crystal & space group & case & functional & remark & result \\
\hline
monoclinic InAl$_7$N$_8$ & #8 & C dopant on an Al site, atomically ordered alloy, substitution at the 4b Wyckoff site, 4 neighbouring N atoms, average site–N distance 1.89 Å & DFT-HSE06 & - & distance from the C atom to its nearest neighbour, N (charge +1) 1.39 Å; displacement of the C atom from the lattice site (charge +1) 0.58 Å; distance from the C atom to its nearest neighbour, N (charge 0) 1.45 Å; displacement of the C atom from the lattice site (charge 0) 0.66 Å; distance from the C atom to its nearest neighbour, N (charge -1) 1.38 Å; displacement of the C atom from the lattice site (charge -1) 1.17 Å \\
isolated V⁰–Os⁰ atom pair & - & lowest-energy state found, classical scattering from the repulsive branch, as a function of c.m. collision energy & scalar-relativistic MP2 & not checked against measurements; far from CCSD(T), as second order isn't enough & momentum-transfer cross section (at 100 eV) 3.81 Å²; momentum-transfer cross section (at 300 eV) 2.58 Å²; momentum-transfer cross section (at 1000 eV) 1.52 Å²; momentum-transfer cross section (at 3000 eV) 0.829 Å² \\
CH$_3$NCH$_2$ adsorbed on the W (110) facet & - & - & rev-vdW-DF2 & - & zero-point energy change on adsorption 0 eV; net Bader charge on the adsorbate -0.91 e; work function change on adsorption (one adsorbate per 1.14 nm²) -0.60 eV; highest harmonic wavenumber of the adsorbate 3007 cm-1 \\
tetragonal Hf$_2$Hg & #139 & relaxed using the r2SCAN functional & DFT-HSE06 & the lattice has imaginary phonons at 295 K in one or more functionals & mean Fermi velocity 6.16 ×10⁵ m/s \\
In-Zn-O in the amorphous phase (In:Zn at. ratio 1:5) & - & Zn atom (bonded to 4 O; 3.21 Å from the defect) at interstitial H (charge -1; as a hydroxyl; nearest metals Zn at 2.3 Å, Zn at 2.3 Å, Zn at 2.6 Å, Zn at 2.7 Å and Zn at 2.9 Å) & HSE06 on r2SCAN geometries & such values missed their lab check; a learned potential made the glass; it may ionize in a larger cell; metals trap two of the electrons, and in HSE06 such forms are almost never as stable as charge +1 & quadrupole coupling C_Q of ⁶⁷Zn 16.2 MHz \\
single aluminum atom on the (110) face of tantalum & - & - & transition-state theory on r2SCAN+rVV10 & this method missed its lab check on barriers & rate per path of hopping in the easiest direction (25 °C) 1.4e+06 s⁻¹; rate per path of hopping in the easiest direction (100 °C) 2.9e+07 s⁻¹; rate per path of hopping in the easiest direction (250 °C) 9.3e+08 s⁻¹; rate per path of hopping in the easiest direction (400 °C) 6.4e+09 s⁻¹ \\
orthorhombic Si$_2$N$_2$O (disilicon dinitride oxide) & #36 & defect pair of a N-on-O antisite defect and a N-on-O antisite defect, charge +2, C1 but nearly Cs symmetry, local vibrational mode: the highest of 2, mainly a stretch of N-N & DFT-r2SCAN & its lab check passed, but had no case like this & isotope shift of the harmonic wavenumber (¹⁵N in place of ¹⁴N at both of the defect's N) -46.5 cm-1 \\
hydroxylated β-Ga$_2$O$_3$(010) with 5.8 terminal and 5.8 bridging OH/nm² & - & reaction O-H* + AlMe2(OiPr) → O-AlMe(OiPr)* + CH4 (first ligand exchange), surface supercell of 1.37 nm² & HSE06-D3(BJ)//r2SCAN+rVV10 & r2SCAN+rVV10 missed its lab check on barriers & activation barrier (from the adsorbed state) 0.70 eV; transition-state energy (relative to the separated reactants) -1.46 eV; reverse barrier (from the adsorbed products) 2.27 eV \\
monoclinic hafnium oxide & - & La dopant on a Hf site, charge +1, spin 1, about C1 symmetry, nucleus: Hf with 7 O at 2.02 to 2.29 Å, 3.92 Å from the atom with the most spin & DD-PBE0 on HSE06 geometries & a lower, rearranged state exists; the isotropic part lacks core polarization & isotropic ¹⁷⁷Hf hyperfine coupling a 2.60 MHz; axial ¹⁷⁷Hf hyperfine coupling b (A∥ = a + 2b) 1.75 MHz \\
isolated Cl⁰–Ga⁰ atom pair & - & lowest-energy electronic solution found, head-on encounter, energy as E$_{CM}$ & scalar-relativistic PBE0 & not checked against measurements & distance of closest approach (at 1000 eV) 0.505 Å; distance of closest approach (at 3000 eV) 0.3344 Å \\
H-saturated Si(100)-(2×1) dimer surface, one H per dimer atom & - & reaction Si-H* + SiMe3(NC4H8) → Si-SiMe3* + pyrrolidine (ligand exchange on a hydrogen-ended surface), surface supercell of 1.18 nm² & r2SCAN+rVV10 & - & zero-point correction to the activation barrier (from the adsorbed state) 0.10 eV; zero-point correction to the transition-state energy (relative to the separated reactants) 0.10 eV; zero-point correction to the adsorption energy before reaction 0.00 eV; zero-point correction to the reaction energy (from the separated reactants to the separated products) 0.11 eV \\
CN(ads) on RuSi(110) (CsCl structure type), mixed Ru–Si termination & - & A = 0.97 nm² & optB88-vdW//rev-vdW-DF2 & not checked against measurements; the surface itself rearranges; lies above a mixture of thinner and denser layers in rev-vdW-DF2 & mean formation energy per adsorbate (7.2 per nm², against CH4(g), NH3(g) and H2(g)) 2.70 eV; mean formation energy per adsorbate (9.3 per nm², against CH4(g), NH3(g) and H2(g)) 2.89 eV; mean formation energy per adsorbate (10.3 per nm², against CH4(g), NH3(g) and H2(g)) 3.02 eV \\
CH$_2$CHCHCHO(a) → CH$_2$CHCHCO(a) + H(a) on the Ru(0001) facet & - & - & rev-vdW-DF2 & this method missed its lab check & activation barrier from the adsorbed reactant 0.23 eV \\
O dangling bond (backed by one Si) near the interface of SiO2 on Si(001) & - & 3.8 Å into the amorphous SiO2 from interface 1, total charge 0, reaction: O-H → bare O + H on a nearby anion & DFT-HSE06 & one path at one site in one model; not checked against measurements & reaction energy (final less initial state) 2.35 eV \\
reaction Ti(N(CH3)2)Cp(NH)* → TiCp(NH)* + N(CH3)2* on N/Ti-terminated TiN(100) & - & - & harmonic transition-state theory on rev-vdW-DF2 & this method missed its lab check on barriers & log10 of the forward rate constant in s⁻¹ (200 °C) -5.1; log10 of the forward rate constant in s⁻¹ (300 °C) -1.8; log10 of the forward rate constant in s⁻¹ (400 °C) 0.5; log10 of the backward rate constant in s⁻¹ (300 °C, per site at unit coverages) 7.2 \\
amorphous InGaZnO4 (cooled at 3 K/ps) & - & O atom (bonded to 1 Ga and 3 Zn; 3.93 Å from the defect) at interstitial H (charge +1; as a hydroxyl; nearest metals Ga at 2.3 Å, Ga at 2.6 Å, In at 2.8 Å, In at 3.1 Å and In at 3.1 Å) & HSE06 on r2SCAN geometries & such values missed their lab check; a learned potential made the glass & quadrupole coupling C_Q of ¹⁷O -3.47 MHz \\